Relaxed structures from a DFT study of C on Si's site next to F on C's site in SiC (P63mc)

They can include metastable forms and reference structures, such as a clean host or a free molecule. Learned potentials proposed many of the starting structures, and made any amorphous part.

A periodic cell (C80FSi79, charge +3), relaxed in HSE06:
160
Lattice="-6.1558 10.6622 0 7.6948 -2.6655 -10.0772 -12.3116 -5.3311 0" pbc="T T T"
Si -4.59 -7.979 -10.068
Si -6.135 -5.294 -10.076
Si -3.067 -5.329 -10.074
Si -1.534 -2.664 -10.074
Si -9.198 -0.009 -10.073
Si -6.152 0.004 -10.076
Si -3.075 0.005 -10.076
Si 0 0 -10.073
Si 3.082 0.017 -10.072
Si -7.708 2.655 -10.067
Si 1.553 2.658 -10.072
Si -0.032 -5.378 -10.043
Si 1.566 -2.715 -10.042
Si 4.66 -2.466 -10.016
Si -4.674 2.659 -10.044
Si -1.569 2.713 -10.042
Si 0.192 5.269 -10.016
C -3.492 5.092 -9.906
C -3.139 5.296 -8.438
C -6.157 -5.333 -8.189
C -3.082 -5.332 -8.187
C -7.696 -2.667 -8.189
C -4.619 -2.666 -8.188
C -1.543 -2.667 -8.187
C 1.527 -2.664 -8.184
C 4.617 -2.685 -8.204
C -9.237 -0.002 -8.188
C -6.161 -0.004 -8.187
C -3.082 -0.002 -8.188
C -0.001 -0.001 -8.191
C 3.077 -0.003 -8.191
C -4.635 2.65 -8.176
C -10.772 2.668 -8.189
C -7.7 2.661 -8.178
C -1.543 2.654 -8.184
C 1.536 2.665 -8.191
C -6.177 5.323 -8.175
C -0.019 5.342 -8.205
Si -6.159 -3.552 -7.559
Si -3.083 -3.557 -7.564
Si -0.014 -3.556 -7.558
Si -7.695 -0.895 -7.55
Si -4.623 -0.891 -7.564
Si -1.54 -0.888 -7.567
Si 1.535 -0.883 -7.557
Si -3.087 1.766 -7.558
Si 0.003 1.771 -7.556
Si 3.082 1.779 -7.553
Si -4.672 4.41 -7.56
Si -1.574 4.425 -7.623
Si -3.11 7.087 -7.623
Si 0.014 7.117 -7.552
Si -4.618 -6.214 -7.55
Si 4.615 -0.871 -7.545
Si -9.235 1.773 -7.547
Si -6.175 1.758 -7.537
Si -7.72 4.434 -7.537
Si 1.55 4.431 -7.546
C -7.694 -6.223 -5.66
C -9.23 -3.554 -5.658
C -6.16 -3.557 -5.657
C -3.077 -3.556 -5.662
C -10.779 -0.888 -5.666
C -7.697 -0.892 -5.653
C -4.619 -0.887 -5.662
C -1.535 -0.886 -5.669
C 1.541 -0.89 -5.668
C -12.31 1.779 -5.674
C -9.238 1.775 -5.658
C -3.08 1.784 -5.667
C 0.001 1.78 -5.667
C -10.775 4.445 -5.654
C -4.615 4.443 -5.677
C -1.56 4.456 -5.719
C -6.152 7.102 -5.667
C -3.077 7.085 -5.718
C -6.162 1.767 -5.641
C -7.707 4.442 -5.641
Si -4.624 -2.67 -5.084
Si -1.527 -2.669 -5.088
Si -3.076 0.013 -5.088
Si -1.537 2.677 -5.061
Si -3.08 5.33 -5.051
Si -0.009 5.334 -5.058
Si -4.608 7.992 -5.062
Si -1.541 7.988 -5.056
Si -6.153 -5.332 -5.028
Si -10.77 -2.665 -5.039
Si -7.694 -2.664 -5.027
Si -9.237 0 -5.035
Si -6.163 -0.014 -5.021
Si 0.008 0.005 -5.048
Si 3.077 0.001 -5.039
Si -10.772 2.665 -5.036
Si -7.704 2.66 -5.024
Si -4.623 2.661 -5.04
Si -9.248 5.333 -5.021
Si -6.163 5.328 -5.041
C -9.233 -5.333 -3.152
C -10.763 -2.662 -3.15
C -12.315 0.002 -3.167
C -3.067 0.018 -3.152
C 0.009 0.005 -3.154
C -13.85 2.666 -3.164
C -1.534 2.677 -3.167
C -3.078 5.332 -3.163
C -7.674 7.997 -3.152
C -4.608 7.992 -3.167
C -7.677 -2.669 -3.125
C -4.601 -2.657 -3.145
C -9.232 -0.002 -3.148
C -6.151 -0.028 -3.105
C -10.774 2.669 -3.149
C -7.701 2.662 -3.135
C -4.616 2.663 -3.149
C -12.307 5.346 -3.127
C -9.256 5.349 -3.105
C -6.159 5.332 -3.149
Si -3.057 -1.764 -2.863
Si -10.761 -4.435 -2.522
Si -7.705 -4.449 -2.514
Si -12.301 -1.767 -2.53
Si -9.225 -1.774 -2.52
Si -6.133 -1.815 -2.477
Si -13.848 0.891 -2.528
Si -10.773 0.889 -2.526
Si -7.699 0.88 -2.509
Si -4.626 0.891 -2.525
Si -1.511 0.911 -2.54
Si -15.383 3.553 -2.528
Si -12.31 3.557 -2.526
Si -9.243 3.555 -2.509
Si -6.16 3.551 -2.523
Si -3.073 3.559 -2.528
Si -7.698 6.211 -2.525
Si -4.612 6.219 -2.528
Si -10.795 6.257 -2.477
Si -6.124 8.899 -2.539
C -10.766 -4.437 -0.626
C -12.292 -1.766 -0.631
C -9.205 -1.774 -0.623
C -13.843 0.896 -0.631
C -10.762 0.896 -0.628
C -7.667 0.856 -0.616
C -4.598 0.851 -0.628
C -1.513 0.906 -0.638
C -15.382 3.554 -0.63
C -12.298 3.574 -0.627
C -9.248 3.595 -0.617
C -6.158 3.552 -0.628
C -3.072 3.555 -0.63
C -13.87 6.208 -0.616
C -4.618 6.22 -0.63
C -7.718 6.255 -0.628
C -6.13 8.9 -0.637
F -8.954 9.049 -0.569
C -5.981 -1.943 -0.51
C -10.83 6.453 -0.51
Si -15.382 0.006 -0.001
Si -12.303 0.011 -0.003

A periodic cell (C80FSi79, charge +3), relaxed in HSE06:
160
Lattice="-6.1558 10.6622 0 7.6948 -2.6655 -10.0772 -12.3116 -5.3311 0" pbc="T T T"
Si -6.141 -5.337 -10.063
Si -1.547 -2.667 -10.068
Si -7.696 -2.646 -10.063
Si -9.228 0.008 -10.069
Si -0.013 -0.009 -10.057
Si -10.764 2.663 -10.071
Si 1.548 2.678 -10.064
Si -3.074 5.317 -10.072
Si 0.016 5.32 -10.068
C 3.076 -0.036 -8.261
C -6.158 -5.33 -8.19
C -3.08 -5.33 -8.19
C -7.692 -2.667 -8.184
C -4.616 -2.668 -8.192
C -1.542 -2.657 -8.18
C 1.551 -2.663 -8.215
C 4.607 -2.665 -8.218
C -9.224 -0.002 -8.178
C -6.154 -0.009 -8.194
C -3.079 -0.006 -8.194
C -0.005 0.002 -8.178
C -10.773 2.666 -8.187
C -7.702 2.668 -8.191
C -4.618 2.668 -8.155
C -1.531 2.666 -8.19
C 1.542 2.661 -8.188
C -6.165 5.34 -8.194
C -3.069 5.335 -8.191
C 0.007 5.326 -8.185
Si -4.617 -6.22 -7.558
Si -6.152 -3.557 -7.557
Si -3.078 -3.556 -7.558
Si -0.002 -3.542 -7.57
Si -4.617 -0.897 -7.569
Si 1.536 -0.891 -7.57
Si 4.617 -0.894 -7.576
Si -9.238 1.776 -7.554
Si -6.188 1.755 -7.6
Si -3.049 1.757 -7.599
Si 0.006 1.778 -7.553
Si 3.082 1.762 -7.583
Si -7.702 4.446 -7.564
Si -1.529 4.445 -7.561
Si 1.55 4.443 -7.55
Si -4.619 4.486 -7.605
Si -3.075 7.115 -7.567
Si 0.001 7.108 -7.568
Si -7.686 -0.888 -7.54
Si -1.55 -0.884 -7.541
C -7.704 -6.217 -5.68
C -9.231 -3.556 -5.682
C -6.155 -3.558 -5.665
C -3.076 -3.556 -5.662
C -10.754 -0.882 -5.656
C -4.615 -0.905 -5.673
C 1.527 -0.876 -5.671
C -12.312 1.782 -5.671
C -9.223 1.781 -5.657
C -6.162 1.766 -5.659
C -3.07 1.77 -5.659
C -0.006 1.788 -5.659
C -10.774 4.443 -5.664
C -7.692 4.446 -5.666
C -1.534 4.449 -5.664
C -4.617 4.483 -5.678
C -6.158 7.126 -5.67
C -3.08 7.119 -5.672
C -7.657 -0.873 -5.624
C -1.574 -0.863 -5.625
Si -4.618 2.686 -5.516
Si -7.699 2.679 -5.052
Si -1.531 2.684 -5.051
Si -6.176 5.357 -5.057
Si -3.056 5.354 -5.056
Si -6.162 -5.335 -5.047
Si -10.766 -2.661 -5.047
Si -7.688 -2.668 -5.046
Si -4.618 -2.686 -5.047
Si -1.55 -2.654 -5.044
Si -12.295 0.009 -5.045
Si -9.21 0.007 -5.029
Si -6.093 -0.011 -5.005
Si -3.141 -0.005 -5.005
Si -0.016 0.013 -5.033
Si 3.073 0.004 -5.046
Si -13.848 2.675 -5.049
Si -10.771 2.668 -5.046
Si -9.24 5.331 -5.044
Si -4.618 8.013 -5.045
C -9.251 -5.318 -3.155
C -10.776 -2.659 -3.156
C -7.688 -2.651 -3.153
C -4.617 -2.69 -3.151
C -12.294 0.005 -3.154
C -13.848 2.679 -3.157
C -10.757 2.662 -3.153
C -7.636 2.658 -3.159
C -1.591 2.664 -3.159
C -12.319 5.326 -3.155
C -9.227 5.325 -3.151
C -6.154 5.369 -3.161
C -3.078 5.365 -3.162
C -7.708 8.027 -3.153
C -4.625 8.02 -3.155
C -9.165 0.011 -3.14
C -0.064 0.019 -3.143
C -5.923 0.069 -3.044
C -3.31 0.073 -3.045
F -4.626 3.014 -3.026
Si -10.797 -4.434 -2.517
Si -7.699 -4.445 -2.518
Si -12.299 -1.767 -2.517
Si -9.227 -1.77 -2.514
Si -6.135 -1.833 -2.489
Si -3.107 -1.824 -2.487
Si -13.82 0.92 -2.52
Si -10.739 0.889 -2.516
Si -7.619 0.891 -2.471
Si -1.612 0.897 -2.473
Si -15.39 3.569 -2.521
Si -12.306 3.556 -2.52
Si -9.234 3.553 -2.515
Si -6.29 3.684 -2.462
Si -2.936 3.689 -2.459
Si -10.78 6.194 -2.518
Si -7.718 6.248 -2.514
Si -4.615 6.262 -2.508
Si -6.165 8.905 -2.511
C -4.618 0.401 -2.363
C -4.616 0.763 -0.877
C -10.777 -4.441 -0.626
C -12.315 -1.779 -0.629
C -9.236 -1.775 -0.622
C -6.161 -1.805 -0.619
C -13.85 0.885 -0.629
C -10.77 0.885 -0.625
C -7.694 0.889 -0.604
C -1.539 0.89 -0.607
C -9.228 3.548 -0.626
C -6.153 3.546 -0.639
C -3.08 3.55 -0.639
C -15.389 3.554 -0.627
C -12.31 3.551 -0.621
C -13.853 6.213 -0.62
C -10.773 6.209 -0.62
C -7.688 6.211 -0.626
C -4.615 6.224 -0.622
C -9.225 8.857 -0.619
C -6.154 8.885 -0.619
Si -4.616 2.621 -0.086
Si -10.774 -2.667 0
Si -7.71 -2.676 -0.004
Si -12.309 -0.001 -0.002
Si -6.173 -0.027 -0.024
Si -3.058 -0.027 -0.024
Si -13.853 2.664 -0.009
Si -10.773 2.658 -0.008
Si -15.397 5.329 -0.009
Si -12.315 5.326 -0.005
Si -9.229 5.327 -0.003

A periodic cell (C80FSi79, charge +1), relaxed in HSE06:
160
Lattice="-6.1558 10.6622 0 7.6948 -2.6655 -10.0772 -12.3116 -5.3311 0" pbc="T T T"
Si -6.147 -5.342 -10.073
Si -7.695 -2.652 -10.068
Si -9.232 0.006 -10.072
Si -0.009 -0.016 -10.066
Si 1.544 2.674 -10.069
Si 0.004 5.325 -10.075
C -6.157 -5.331 -8.192
C -3.079 -5.33 -8.191
C -7.692 -2.665 -8.186
C -4.615 -2.665 -8.189
C -1.539 -2.659 -8.186
C 1.548 -2.663 -8.211
C 4.61 -2.665 -8.213
C -9.226 -0.002 -8.18
C -6.153 -0.005 -8.191
C -3.081 -0.003 -8.191
C -0.005 0 -8.181
C 3.077 -0.024 -8.247
C -10.773 2.665 -8.191
C -7.697 2.666 -8.189
C -4.618 2.667 -8.187
C -1.537 2.665 -8.188
C 1.541 2.662 -8.189
C -6.162 5.336 -8.195
C -3.071 5.332 -8.192
C 0.005 5.327 -8.186
Si -4.617 -6.22 -7.56
Si -6.153 -3.555 -7.558
Si -3.076 -3.553 -7.558
Si 0.001 -3.544 -7.57
Si -4.616 -0.891 -7.552
Si 1.539 -0.892 -7.572
Si 4.613 -0.893 -7.577
Si -9.236 1.777 -7.556
Si -6.168 1.765 -7.585
Si -3.067 1.766 -7.584
Si 0.002 1.776 -7.555
Si 3.081 1.762 -7.579
Si -7.698 4.446 -7.563
Si -1.534 4.445 -7.561
Si 1.547 4.443 -7.552
Si -4.617 4.467 -7.595
Si -3.076 7.114 -7.571
Si -0.002 7.11 -7.569
Si -7.685 -0.887 -7.539
Si -1.549 -0.885 -7.54
C -7.702 -6.216 -5.678
C -9.232 -3.555 -5.678
C -6.155 -3.555 -5.667
C -3.077 -3.554 -5.665
C -10.758 -0.884 -5.658
C -4.616 -0.889 -5.66
C 1.529 -0.879 -5.671
C -12.31 1.781 -5.67
C -9.224 1.78 -5.659
C -6.156 1.773 -5.66
C -3.076 1.777 -5.66
C -0.007 1.785 -5.659
C -10.773 4.443 -5.666
C -7.692 4.446 -5.665
C -1.535 4.449 -5.663
C -4.616 4.474 -5.674
C -6.158 7.122 -5.671
C -3.079 7.119 -5.672
C -7.665 -0.878 -5.63
C -1.568 -0.87 -5.631
Si -4.617 2.679 -5.372
Si -6.169 5.353 -5.052
Si -3.062 5.353 -5.051
Si -6.16 -5.331 -5.046
Si -10.768 -2.663 -5.044
Si -7.69 -2.668 -5.037
Si -4.618 -2.672 -5.038
Si -1.549 -2.656 -5.035
Si -12.298 0.007 -5.043
Si -9.211 0.003 -5.028
Si -6.114 0.001 -4.974
Si -3.121 0.006 -4.974
Si -0.018 0.007 -5.032
Si 3.071 0.003 -5.046
Si -13.848 2.675 -5.049
Si -10.769 2.668 -5.044
Si -7.694 2.674 -5.045
Si -1.536 2.678 -5.043
Si -9.238 5.334 -5.042
Si -4.62 8.009 -5.045
C -9.252 -5.326 -3.155
C -10.776 -2.661 -3.154
C -7.692 -2.67 -3.151
C -4.618 -2.688 -3.153
C -12.293 0.006 -3.153
C -13.846 2.68 -3.157
C -10.759 2.662 -3.153
C -7.655 2.665 -3.155
C -1.573 2.675 -3.154
C -12.317 5.326 -3.155
C -9.231 5.325 -3.152
C -6.155 5.364 -3.16
C -3.069 5.371 -3.159
C -4.624 8.015 -3.154
C -9.178 0.005 -3.143
C -5.969 0.024 -3.054
C -3.266 0.032 -3.055
C -0.054 0.013 -3.145
C -7.706 8.008 -3.149
F -4.582 3.054 -3.044
Si -10.798 -4.439 -2.52
Si -7.703 -4.445 -2.524
Si -12.305 -1.77 -2.517
Si -9.222 -1.778 -2.519
Si -6.133 -1.789 -2.509
Si -3.109 -1.778 -2.507
Si -13.823 0.917 -2.521
Si -10.739 0.887 -2.518
Si -7.606 0.88 -2.505
Si -1.626 0.888 -2.507
Si -15.392 3.565 -2.522
Si -12.305 3.557 -2.523
Si -9.231 3.554 -2.515
Si -6.308 3.681 -2.456
Si -2.934 3.683 -2.461
Si -10.778 6.21 -2.524
Si -7.714 6.244 -2.517
Si -4.615 6.254 -2.515
Si -6.172 8.897 -2.517
C -4.619 0.429 -2.374
C -4.617 0.788 -0.844
C -10.778 -4.443 -0.626
C -12.314 -1.779 -0.626
C -9.234 -1.778 -0.625
C -6.16 -1.805 -0.623
C -13.848 0.889 -0.627
C -10.767 0.885 -0.626
C -7.684 0.884 -0.62
C -1.549 0.887 -0.622
C -12.309 3.55 -0.627
C -9.229 3.547 -0.624
C -15.39 3.553 -0.626
C -6.159 3.551 -0.636
C -3.075 3.556 -0.638
C -13.856 6.212 -0.627
C -10.771 6.209 -0.627
C -7.69 6.213 -0.624
C -4.616 6.222 -0.624
C -9.228 8.859 -0.623
C -6.156 8.884 -0.622
Si -4.615 2.603 -0.087
Si -10.771 -2.667 -0.003
Si -7.7 -2.673 -0.009
Si -12.307 0 0
Si -9.228 -0.001 -0.001
Si -6.144 -0.027 -0.032
Si -3.088 -0.025 -0.033
Si -0.005 0 -0.004
Si -13.85 2.666 -0.005
Si -10.773 2.659 -0.005
Si -15.395 5.33 -0.007
Si -12.314 5.328 -0.014
Si -9.232 5.327 -0.004
Si -10.77 7.988 -0.006

A periodic cell (C80FSi79, charge +2, net moment 1 μB), relaxed in HSE06:
160
Lattice="-6.1558 10.6622 0 7.6948 -2.6655 -10.0772 -12.3116 -5.3311 0" pbc="T T T"
Si 0.006 -5.339 -10.075
Si -6.166 -0.015 -10.066
Si 0.008 -0.011 -10.071
Si -4.612 2.675 -10.069
Si -1.542 2.681 -10.067
Si -3.077 5.338 -10.073
C -3.081 -0.03 -8.257
C -6.166 -5.325 -8.198
C -3.071 -5.329 -8.195
C -7.698 -2.659 -8.185
C -4.609 -2.666 -8.212
C -1.548 -2.668 -8.214
C 1.536 -2.667 -8.191
C 4.609 -2.665 -8.193
C -9.237 -0.006 -8.194
C -6.161 0 -8.183
C -0.004 0 -8.194
C 3.074 0 -8.193
C -10.776 2.666 -8.167
C -7.69 2.664 -8.192
C -4.616 2.66 -8.191
C -1.538 2.664 -8.187
C 1.538 2.664 -8.192
C -6.151 5.326 -8.189
C -3.071 5.328 -8.181
C 0 5.322 -8.194
Si -4.62 -6.182 -7.608
Si -0.003 -3.554 -7.57
Si -6.158 -3.543 -7.572
Si -3.077 -3.548 -7.57
Si -4.618 -0.893 -7.574
Si -1.543 -0.895 -7.579
Si 1.536 -0.89 -7.562
Si 4.609 -0.886 -7.567
Si -9.211 1.758 -7.598
Si -6.152 1.775 -7.557
Si -3.077 1.76 -7.584
Si 0.001 1.774 -7.559
Si 3.077 1.776 -7.56
Si -7.689 4.444 -7.565
Si -4.609 4.442 -7.554
Si 1.538 4.436 -7.56
Si -3.085 7.106 -7.558
Si -0.028 7.088 -7.598
Si -7.705 -0.886 -7.543
Si -1.533 4.442 -7.541
C -7.695 -6.216 -5.669
C -9.234 -3.556 -5.666
C -6.159 -3.54 -5.673
C -3.081 -3.545 -5.673
C -10.773 -0.898 -5.667
C -4.629 -0.879 -5.674
C -1.549 -0.886 -5.681
C 1.536 -0.889 -5.667
C -12.318 1.768 -5.662
C -9.229 1.772 -5.662
C -6.165 1.785 -5.662
C -3.078 1.774 -5.683
C -0.001 1.773 -5.668
C -7.692 4.449 -5.667
C -4.602 4.447 -5.66
C -10.774 4.479 -5.68
C -6.156 7.112 -5.672
C -3.069 7.111 -5.66
C -7.728 -0.868 -5.631
C -1.507 4.455 -5.63
Si -10.775 2.683 -5.488
Si -6.177 -5.308 -5.057
Si -1.538 -2.657 -5.051
Si -7.691 2.682 -5.051
Si -9.214 5.353 -5.057
Si -1.543 8.01 -5.052
Si -7.707 -2.657 -5.04
Si -4.621 -2.652 -5.047
Si -12.261 -0.008 -4.985
Si -9.288 -0.003 -4.986
Si -6.174 0.008 -5.035
Si -3.085 0.002 -5.048
Si -0.007 -0.003 -5.048
Si 3.07 0.002 -5.045
Si -4.613 2.667 -5.048
Si -1.536 2.661 -5.042
Si 1.536 2.651 -5.041
Si -6.142 5.338 -5.046
Si -3.057 5.334 -5.031
Si -4.615 7.998 -5.047
C -9.231 -5.339 -3.153
C -10.775 -2.692 -3.153
C -7.706 -2.651 -3.153
C -4.625 -2.647 -3.157
C -3.098 0.007 -3.157
C -0.008 -0.007 -3.156
C -13.798 2.66 -3.16
C -7.745 2.668 -3.16
C -4.624 2.669 -3.158
C -1.538 2.664 -3.153
C -6.14 5.335 -3.155
C -12.311 5.363 -3.163
C -9.233 5.365 -3.163
C -7.693 8.008 -3.159
C -4.602 7.991 -3.155
C -12.122 0.028 -3.054
C -9.427 0.035 -3.056
C -6.216 0.015 -3.147
C -3.018 5.338 -3.144
F -10.773 3.033 -3.04
Si -10.781 -4.46 -2.523
Si -7.718 -4.416 -2.518
Si -12.296 -1.805 -2.508
Si -9.261 -1.795 -2.506
Si -6.171 -1.764 -2.517
Si -3.081 -1.766 -2.523
Si -13.766 0.88 -2.492
Si -7.78 0.887 -2.494
Si -4.644 0.892 -2.521
Si -1.548 0.885 -2.523
Si -15.389 3.553 -2.518
Si -6.149 3.561 -2.519
Si -3.07 3.555 -2.52
Si -12.449 3.68 -2.462
Si -9.095 3.685 -2.461
Si -7.667 6.249 -2.522
Si -4.584 6.217 -2.519
Si -10.774 6.258 -2.512
Si -6.15 8.886 -2.523
C -10.775 0.415 -2.365
C -10.774 0.784 -0.841
C -10.774 -4.456 -0.624
C -12.317 -1.806 -0.624
C -9.229 -1.805 -0.624
C -6.157 -1.779 -0.623
C -13.843 0.884 -0.614
C -7.705 0.886 -0.617
C -4.624 0.888 -0.628
C -1.545 0.879 -0.624
C -15.385 3.545 -0.627
C -12.312 3.55 -0.641
C -9.236 3.555 -0.642
C -6.161 3.551 -0.63
C -3.081 3.553 -0.626
C -13.847 6.211 -0.627
C -10.773 6.223 -0.624
C -7.695 6.217 -0.63
C -4.614 6.214 -0.628
C -9.235 8.883 -0.628
C -6.155 8.88 -0.625
Si -10.774 2.605 -0.092
Si -10.771 -2.678 -0.006
Si -12.31 -0.03 -0.028
Si -9.237 -0.028 -0.028
Si -6.158 -0.002 -0.002
Si -3.087 -0.003 -0.011
Si -0.004 -0.006 -0.011
Si -4.619 2.663 -0.005
Si -1.549 2.657 -0.011
Si -15.387 5.325 -0.007
Si -6.154 5.329 -0.003
Si -3.078 5.328 0.001
Si -7.698 7.995 -0.009
Si -4.618 7.988 -0.009

A periodic cell (C80FSi79, charge +1), relaxed in HSE06:
160
Lattice="-6.1558 10.6622 0 7.6948 -2.6655 -10.0772 -12.3116 -5.3311 0" pbc="T T T"
Si -3.075 -5.352 -10.07
Si 0.013 -5.344 -10.067
Si 1.539 -2.663 -10.072
Si 0.004 0.003 -10.054
Si -4.61 2.677 -10.053
Si -1.54 2.682 -10.055
Si 4.614 2.664 -10.073
Si -3.074 5.337 -10.071
Si -6.162 0 -10.049
C -6.159 -5.332 -8.194
C -3.074 -5.336 -8.189
C -7.695 -2.665 -8.182
C -4.605 -2.665 -8.212
C -1.552 -2.668 -8.213
C 1.539 -2.667 -8.185
C 4.607 -2.662 -8.212
C -9.233 -0.018 -8.217
C -6.166 -0.003 -8.165
C -3.081 -0.041 -8.225
C 0.002 -0.006 -8.175
C 3.077 -0.003 -8.191
C -10.772 2.657 -8.2
C -7.683 2.666 -8.209
C -4.615 2.669 -8.172
C -1.539 2.669 -8.171
C 1.539 2.657 -8.194
C -6.15 5.326 -8.182
C -3.069 5.332 -8.176
C 0 5.313 -8.215
Si -4.618 -6.212 -7.586
Si -6.155 -3.553 -7.567
Si -3.079 -3.556 -7.563
Si 0 -3.555 -7.564
Si -4.624 -0.893 -7.559
Si -1.54 -0.897 -7.563
Si 1.541 -0.892 -7.551
Si 4.616 -0.892 -7.563
Si -9.207 1.752 -7.621
Si -3.078 1.764 -7.571
Si 0.001 1.772 -7.554
Si 3.078 1.771 -7.559
Si -7.691 4.438 -7.558
Si 1.539 4.434 -7.579
Si -3.074 7.11 -7.552
Si -0.027 7.083 -7.622
Si -7.708 -0.889 -7.542
Si -6.158 1.78 -7.546
Si -4.606 4.446 -7.542
Si -1.529 4.445 -7.541
C -7.683 -6.222 -5.666
C -9.231 -3.563 -5.663
C -6.153 -3.547 -5.669
C -3.084 -3.549 -5.668
C -10.772 -0.91 -5.681
C -4.634 -0.877 -5.662
C -1.548 -0.889 -5.669
C 1.544 -0.892 -5.659
C -12.334 1.743 -5.749
C -9.208 1.746 -5.747
C -3.081 1.776 -5.67
C 0 1.77 -5.661
C -10.771 4.436 -5.676
C -7.698 4.446 -5.663
C -6.154 7.113 -5.667
C -3.056 7.116 -5.652
C -7.728 -0.878 -5.628
C -6.174 1.793 -5.648
C -4.601 4.454 -5.649
C -1.506 4.451 -5.627
Si -10.772 2.617 -5.365
Si -9.226 -5.34 -5.041
Si -6.155 -5.324 -5.042
Si -7.701 -2.663 -5.039
Si -4.621 -2.651 -5.04
Si -1.539 -2.663 -5.042
Si -12.256 -0.002 -5.021
Si -9.29 0.001 -5.021
Si -6.182 0.015 -5.03
Si -3.087 0.004 -5.042
Si -0.002 -0.008 -5.044
Si 1.54 2.645 -5.046
Si -13.814 2.667 -5.041
Si -7.728 2.674 -5.038
Si -4.623 2.673 -5.038
Si -1.536 2.663 -5.043
Si -9.231 5.339 -5.04
Si -6.151 5.335 -5.04
Si -3.052 5.341 -5.026
Si -4.604 7.995 -5.039
F -10.772 2.273 -3.781
C -9.213 -5.343 -3.152
C -10.772 -2.699 -3.152
C -4.627 -2.617 -3.152
C -3.099 0.02 -3.154
C -0.002 -0.006 -3.155
C -1.539 2.677 -3.152
C -6.148 5.336 -3.153
C -12.303 5.396 -3.156
C -9.238 5.397 -3.155
C -7.685 8.013 -3.154
C -4.575 7.993 -3.151
C -7.709 -2.638 -3.15
C -6.235 0.033 -3.14
C -13.698 2.679 -3.142
C -7.842 2.692 -3.139
C -4.647 2.683 -3.15
C -3.003 5.347 -3.138
C -12.087 0.034 -3.043
C -9.462 0.043 -3.042
Si -10.767 -4.474 -2.524
Si -7.695 -4.426 -2.518
Si -12.293 -1.831 -2.494
Si -9.26 -1.821 -2.491
Si -3.076 -1.757 -2.524
Si -6.173 -1.746 -2.512
Si -13.75 0.91 -2.48
Si -7.798 0.922 -2.481
Si -4.655 0.906 -2.521
Si -1.544 0.887 -2.523
Si -15.319 3.542 -2.523
Si -6.215 3.559 -2.521
Si -3.083 3.565 -2.515
Si -7.684 6.239 -2.524
Si -4.584 6.216 -2.522
Si -10.772 6.279 -2.52
Si -6.135 8.882 -2.527
C -10.774 0.386 -2.358
Si -12.174 3.673 -2.427
Si -9.371 3.678 -2.427
C -10.774 0.759 -0.873
C -10.767 -4.455 -0.631
C -12.318 -1.81 -0.618
C -9.227 -1.807 -0.615
C -6.157 -1.773 -0.618
C -13.846 0.892 -0.604
C -7.702 0.895 -0.605
C -4.627 0.892 -0.631
C -1.543 0.88 -0.632
C -15.375 3.545 -0.631
C -6.167 3.55 -0.627
C -12.321 3.558 -0.568
C -9.227 3.562 -0.568
C -3.08 3.553 -0.622
C -13.839 6.216 -0.627
C -10.772 6.226 -0.62
C -7.696 6.214 -0.632
C -4.613 6.208 -0.632
C -9.234 8.886 -0.631
C -6.15 8.877 -0.634
Si -10.774 2.648 -0.053
Si -12.328 -0.027 -0.025
Si -9.219 -0.026 -0.024
Si -3.089 0 -0.017
Si 0 -0.009 -0.017
Si -1.552 2.65 -0.002
Si -4.624 2.665 -0.004
Si -15.376 5.325 -0.014
Si -6.158 5.327 -0.008
Si -7.694 7.989 -0.02
Si -4.61 7.984 -0.023
